{"compound": "otherwise H-covered Si(110)", "system": "reaction CH3* + H* → CH4(g) (recombinative desorption) at two bonded surface atoms (Si-CH3 and Ge-H), 1.25 nm² cell", "method": "transition-state theory on r²SCAN+rVV10", "remark": "this method missed its lab check on barriers; a higher saddle may lie on the way", "log10 of the rate constant in s⁻¹ at 400 °C": -6.0, "log10 of the rate constant in s⁻¹ at 600 °C": -1.5, "log10 of the rate constant in s⁻¹ at 800 °C": 1.3, "log10 of the rate constant in s⁻¹ at 1000 °C": 3.2}
{"compound": "clean strained Si(001)-(2×1), ε∥ = +1.5%", "system": "reaction SiH2Cl2(g) → SiH2Cl* + Cl* (dissociative adsorption; the two halves go to the two atoms of one dimer) at whichever two nearby dimer atoms give the lowest path (bare Si and bare Si), 2.44 nm² cell", "method": "transition-state theory on rev-vdW-DF2//r²SCAN+rVV10", "remark": "r2SCAN+rVV10 missed its lab check on barriers; a barrierless path may exist", "log10 of the rate constant in s⁻¹ from the adsorbed state at 800 °C": 11.2, "log10 of the rate constant in s⁻¹ from the adsorbed state at 1000 °C": 11.3}
{"compound": "single-silanol-terminated (101) surface of α-cristobalite SiO₂ with a hydroxyl density of 4.9 nm⁻²", "system": "etch step (*O)3Ge(OH) + HF(g) + H2O(g) → (*O)3GeF + H2O(g) + H2O(g) (HF replacing OH, with H2O as the proton's relay; Ge in place of the reacting Si atom), 1.63 nm² cell", "method": "transition-state theory on HSE06-D3(BJ)//r²SCAN+rVV10 with a CCSD(T) cluster correction", "remark": "r2SCAN+rVV10 missed its lab check on barriers; a lower path may exist; the products lie above the transition state", "log10 of the rate constant in s⁻¹ for reaction from the adsorbed state at 25 °C": -3.1, "log10 of the rate constant in s⁻¹ for reaction from the adsorbed state at 250 °C": 3.4, "log10 of the rate constant in s⁻¹ for reaction from the adsorbed state at 600 °C": 6.7}
{"compound": "H-covered 4H-SiC(0001̄) surface with steps one bilayer high", "system": "reaction SiH2(g) + H* → SiH3* (insertion in a surface bond) at a surface Si atom at a step's edge, 2.62 nm² cell", "method": "transition-state theory on rev-vdW-DF2//r²SCAN+rVV10", "remark": "not checked against measurements", "log10 of the rate constant in s⁻¹ from the adsorbed state at 1100 °C": 11.8, "log10 of the rate constant in s⁻¹ from the adsorbed state at 1350 °C": 11.9, "log10 of the rate constant in s⁻¹ from the adsorbed state at 1600 °C": 12.0}